Fe6Ga (C2/m), (100) surface | r2SCAN | surface energy 2.31 J/m²
BiGeTe₃ (P3̄1m, No. 162) | r²SCAN+D4 | volume 34.5 Å³ per atom
B1 common salt | r²SCAN+rVV10 | magnetic moment 0.00 μB per atom
MgHgTe₂ (Pmn2₁, No. 31) | HSE06 | theoretical band gap 1.35 eV
barium hydride bromide (BaHBr) (P4/nmm, No. 129), element: H, temperature: 900, vacancies: 2 | PET-MAD, by classical dynamics | activation energy of H's diffusion with 2% of its sites empty, in dynamics under a universal potential 0.80 eV
TmCoCl (P-3m1) | r²SCAN+rVV10 (remark: 4f moments left out) | net moment of a free layer 17.5 μB per nm²
rock-salt YTe (Fm-3m) | the RPA on formation and cohesion (on r²SCAN's orbitals) | formation energy by the RPA -1.52 eV per atom | cohesive energy by the RPA 4.76 eV per atom
Ba₂CuScO₄ (P4/mmm, No. 123) | r2SCAN | shear modulus 39 GPa | Young's modulus 103 GPa
PrMnO4 (I41/amd) | r2SCAN | density 4.94 g/cm³ | energy above competing phases -42 meV/atom
Cs6InAs3 (P21/m) | HSE06 | theoretical least direct gap 1.42 eV
Pt8In (I4/mmm), (411) surface | r2SCAN | surface energy 1.71 J/m²
quadruple perovskite SrCu₃Fe₄O₁₂ | r2SCAN | largest atomic moment 3.16 μB | magnetisation 0.79 T | size of the spin polarisation at Fermi level 77 % | lead of parallel spins over the best other order 29 meV per magnetic atom
SrBeF4 (P21/c) | HSE06 | theoretical band gap 10.08 eV
KMgP (P4/nmm, No. 129) | r2SCAN | formation energy -0.81 eV per atom
BaAs2P (C2) | r²SCAN+rVV10 | volume 26.8 Å³ per atom
YSc(BO₃)₂ (R3̄, No. 148) | derived from the RPA on formation and cohesion (on r²SCAN's orbitals) | formation energy per O atom by the RPA -5.59 eV